Within r2SCAN, tetragonal Ba2Zn4AlSi3 (space group P-4m2) is found to have a permittivity at 633 nm (ε1) of 10 and a permittivity at 633 nm (ε2) of 19. Ag5PTe6 (space group C2/m) was studied in r²SCAN+rVV10, where its unscreened plasma energy of free electrons equals 4.09 eV, its least unscreened plasma energy over polarisations equals 3.88 eV, its lowest plasmon equals 15.17 eV, its plasmonic quality −ε1/ε2 at 633 nm equals 0.10, its sunlight absorbed by an opaque piece equals 36 % and its daylight through a 10 nm film equals 25 %. monoclinic Ca5Al4 (space group C2/m) was studied in r2SCAN, where its nearest neighbours (Al–Al) equals 2.59 Å and its nearest neighbours (Ca–Al) equals 3.23 Å. orthorhombic BaZnTe2O7 (space group Ama2) was studied in r2SCAN, where its bulk over shear modulus equals 2.03, its longitudinal sound speed equals 4.92 km/s, its transverse sound speed equals 2.68 km/s, its mean sound speed equals 2.99 km/s, its Debye temperature equals 368 K and its minimum lattice thermal conductivity equals 0.97 W/(m K). orthorhombic Sc2HfCu3 (space group Cmmm) was studied in r2SCAN, where its mean Bader basin volume (Sc) equals 11.5 Å³, its mean Bader basin volume (Hf) equals 15.4 Å³ and its mean Bader basin volume (Cu) equals 21.0 Å³. Within r²SCAN+rVV10, monoclinic Rb3Bi2PuS6 (space group C2/m) is found to have a mean Bader basin volume (Rb) of 27.6 Å³, a mean Bader basin volume (Bi) of 22.4 Å³, a mean Bader basin volume (Pu) of 21.1 Å³ and a mean Bader basin volume (S) of 32.0 Å³. Within r2SCAN, monoclinic pentacopper silicide (space group Cm) is found to have a reflectance (450 nm) of 59 %, a reflectance (550 nm) of 64 %, a reflectance (633 nm) of 72 % and a reflectance (650 nm) of 73 %. Sr8Ag2Au (space group C2/m) was studied in r2SCAN, where its resistivity times mean free path along worst axis equals 41.6 ×10⁻¹⁶ Ω m². Within r2SCAN, La6Rh2N (space group P21/c) is found to have a net moment of 0.1 μB per atom. trigonal SrErIO6 (space group P-31c) was studied in r2SCAN, where its mean electron mass equals 0.71 electron masses. monoclinic FrPbSb (space group C2/m) was studied in r²SCAN+rVV10, where its band centre from the Fermi level (filled shells, Sb 5p) equals -1.95 eV. tetragonal YAu2Al4Si (space group P4/nmm) was studied in r2SCAN, where its states at the Fermi level equals 0.18 per eV per atom.